[LAK on r2SCAN geometries] amorphous In-Zn oxide (In:Zn = 1:5), H atom (neighbours Zn at 1.69 Å (which has 3 O), Zn at 1.76 Å (4 O); nearest O at 2.41 and 2.55 Å) at an O vacancy holding one H (charge 0; as H on metal; the missing O was bonded to 1 In and 2 Zn; nearest metals In at 1.7 Å, Zn at 2.2 Å, Zn at 2.5 Å, Zn at 2.6 Å and Zn at 3.1 Å) (remark: not checked against measurements; a learned potential made the glass; this form is never the stable one in HSE06): ¹H Fermi contact hyperfine coupling = 59.5 MHz, smallest-magnitude principal value of the ¹H hyperfine tensor = 58.0 MHz, ¹H hyperfine coupling tensor principal component (intermediate in magnitude) = 58.4 MHz, ¹H hyperfine coupling tensor principal component (largest in magnitude) = 62.2 MHz